DFT results

crystal & space group & system & theory & result \\
\hline
YScAuGa & P4̄3m, #215 & (001) biaxial strain, ε = -1.6% & DFT-PBEsol & volume 20.3 Å³/atom \\
Ta3VO10 & Pm & +3% biaxial strain in the (001) plane & DFT (r2SCAN) & lattice constant a 4.010 Å; lattice constant b 3.904 Å; lattice constant c 12.43 Å; density 6.434 g/cm³; mean distance to the nearest neighbour 1.841 Å; shortest distance from O to its first shell of neighbours 1.596 Å \\